Simulation summary

At the DFT-r2SCAN level, As-site Ge (Ge_As) in Cu3Pd4As (space group I4/mmm) (substitution level 1/4) shows a density of states N(E) averaged over approximately EF ± 0.4 eV of 0.375 states/eV per atom.
According to DFT-HSE06, Ga-site Ge (Ge_Ga) (next to 3 As and 1 Sb) in Ga4InAs3Sb2 (space group R3m) (substitution level 1/12) has a density of states N(E) averaged over approximately EF ± 0.4 eV of 0.090 states/eV per atom.
According to DFT-HSE06, AgMgSr2 (space group P4/mmm) has a calculated bandgap energy of 0.00 eV.
According to DFT-PBEsol, Na substituting for Zr in ZrMnGa5 (space group P4/mmm) (1 in 4) has a density of states N(E) averaged over approximately EF ± 0.4 eV of 0.516 states/eV per atom, a spin polarization P close to the Fermi level of -35.79 %, a net magnetic moment of the simulation cell (spin only) of 6.072 μB and a largest local magnetic moment (spin contribution) of 1.622 μB.
At the DFT-HSE06 level, Bi-site Pb (Pb_Bi) (next to 1 Bi, 6 Ca and 1 Zn) in Bi3Zn2Ca2 (space group P-1) (substitution level 1/12) shows a substitution energy of 0.55 eV.
According to DFT-r2SCAN, the AlCu6(11-20) surface (space group R-3m) (5.2 Å thick film) has a calculated bandgap energy of 0.00 eV.
According to DFT-r2SCAN, Rh6WMg (space group P4/mmm) has an a-axis length of 5.444 Å and a unit cell dimension c of 3.809 Å.
According to DFT-HSE06, a neutral Mg antisite on the Sn site (Mg_Sn) in SnCuAu4Mg2 (space group R-3m) (supercell size: 32 atoms) has a density of states N(E) averaged over approximately EF ± 0.4 eV of 0.235 states/eV per atom.
At the DFT-PBEsol level, ZrCo2Si2 (space group I4/mmm) shows a density of states N(E) averaged over approximately EF ± 0.4 eV of 0.567 states/eV per atom.
At the DD-r²SCANH level, Ni-site Ti (Ti_Ni) in BaNiO3 (barium nickelate) (space group P6_3mc) (substitution level 1/6) shows a calculated width of the largest electronic gap close to EF of 3.536 eV and a calculated E_gap (HOMO-LUMO) of 3.536 eV.
According to MS0, the GaIrFeHf(110) surface (space group F-43m) (4.3 Å thick film) has an E_vac − EF of 4.17 eV.
According to TASK, the (110) surface of YAuAgAl (space group F-43m) (4.8 Å film) has an E_vac − EF of 2.88 eV.
At the DFT-PBEsol level, the Ni2PtCo2(001) surface (space group C2/m) (4.0 Å thick film) shows a specific surface energy of 2.91 J/m².
At the DFT-PBEsol level, Zr2Lu2O7 (space group C2/m) (remark: without LO-TO splitting) shows a highest-frequency Γ mode without LO–TO splitting of 845 1/cm.
At the DFT-HSE06 level, the K5RbAs2(11-20) surface (space group P3m1) (14.4 Å thick film) shows an electron affinity (EA) of 2.04 eV.
According to DFT-HSE06, the Cd6Se5Te(10-10) surface (space group P31m) (13.1 Å thick film) has a calculated lowest direct bandgap of 2.129 eV.